[DFT (r2SCAN)] Y-Cr-In compound YCrIn₅ [P4/mmm]: calculated band-gap energy = 0.00 eV
[DFT (r2SCAN)] Sr-Rh-Pd-Ga compound Sr₂Rh₃PdGa₄ [P-4m2]: electric field gradient Vzz at Sr = -0.68 ×10²¹ V/m², Sr-site field-gradient asymmetry parameter = 0.45, Sr quadrupolar coupling constant CQ (absolute value) = 5.00 MHz, highest NQR transition frequency for Sr = 0.820 MHz, electric field gradient Vzz at Pd = 9.61 ×10²¹ V/m², Pd-site field-gradient asymmetry parameter = 0.00